Computed values

At the r²SCAN with HSE06's shift level, a-Se-Ge-In (30 at.% Ge and 6 at.% In, balance Se) (remark: a learned potential made the glass) shows a refractive index at 1550 nm of 2.580.

According to r²SCAN+rVV10, a-(Zr₀.₅₃Hf₀.₄₇)O₂ (remark: a learned potential made the glass; this method failed its lab check; its conductivities tend to be low) has a thermal conductivity at 600 K from Allen-Feldman theory of 1.09 W m⁻¹ K⁻¹.